Sr4Bi3 (I-43d), r2SCAN structure by r2SCAN+SOC (remark: without dispersion, so weakly bound layers or chains may lie too far apart) → ρ₀λ product (constant mean free path approximation) 75.0 ×10⁻¹⁶ Ω m²
SrPdIn4 (Cmcm), r2SCAN structure, axes a < c < b by LAK → ρλ along the a axis at constant λ 12.7 ×10⁻¹⁶ Ω m², resistivity–mean free path product for transport along b, constant-λ approximation 23.5 ×10⁻¹⁶ Ω m², ρ₀λ product along c (constant mean free path approximation) 18.2 ×10⁻¹⁶ Ω m², ρ0λ from the directionally averaged conductivity in the constant-mean-free-path approximation 17.0 ×10⁻¹⁶ Ω m²
PtIn2 (Fm-3m), r2SCAN structure by LAK → ρ₀λ product (constant mean free path approximation) 9.58 ×10⁻¹⁶ Ω m²
LaOsSi3 (I4mm), r2SCAN-optimized geometry by r2SCAN meta-GGA → ρλ along the a axis at constant λ 22.4 ×10⁻¹⁶ Ω m², ρ₀λ product along c (constant mean free path approximation) 12.3 ×10⁻¹⁶ Ω m², ρ0λ from the directionally averaged conductivity in the constant-mean-free-path approximation 17.6 ×10⁻¹⁶ Ω m²